Compound  Case  Method  Remark  ΔE_ads before reaction (negative if bound) [eV]  Reaction energy from separated reactants to separated products [eV]  Energy of the separated products relative to the separated reactants, at the best site found [eV]  Energy of reaction from isolated reactants to adsorbed products, before any product desorbs [eV]  Energy cost of desorbing the gaseous product from the surface [eV]
a-SiO2 surface, OH coverage 4.1 nm⁻²  reaction OH* + aniline → NHPh* + H2O (surface group's replacement), A = 1.45 nm² per surface cell  ωB97M-V//r²SCAN+rVV10  not checked against measurements; one patch of a glass that a learned potential made  -1.17  0.30  0.08  -0.12  0.43